With DFT-PBEsol, we obtain for CaF2-type CoSi$_{2}$ (ε = -3% along [111], all other strain components zero) a (ρλ)_ab of 9.218 10⁻¹⁶ Ω m², a ρ$_{0λ}$ along c of 8.970 10⁻¹⁶ Ω m², a total energy per atom referenced to zero strain of 12.65 meV/atom and an axial stress under uniaxial loading (tensile positive) of -10.87 GPa.

With DFT-r2SCAN, we obtain for P2 Y1 Zr1 (#123) a (ρλ)_ab of 15.53 10⁻¹⁶ Ω m² and a ρ$_{0λ}$ along c of 13.97 10⁻¹⁶ Ω m².

With DFT-PBEsol, we obtain for SrMgAu2Ge2 (P-3m1) a (ρλ)_ab of 16.25 10⁻¹⁶ Ω m², a ρ$_{0λ}$ along c of 18.88 10⁻¹⁶ Ω m², a Poisson's ratio (Hill) of 0.288, a longitudinal acoustic velocity (polycrystalline average) of 3.704 km/s, a polycrystalline transverse sound velocity of 2.021 km/s and a Debye temperature from elastic constants of 244.6 K.

Calculations on body-centered cubic Ta ((111) biaxial strain, ε = -1%) with DFT-r2SCAN yield a (ρλ)_ab of 4.311 10⁻¹⁶ Ω m², a ρ$_{0λ}$ along c of 4.262 10⁻¹⁶ Ω m², a total energy per atom referenced to zero strain of 3.069 meV/atom and an average of the two in-plane principal stresses (tension taken as positive) of -2.969 GPa.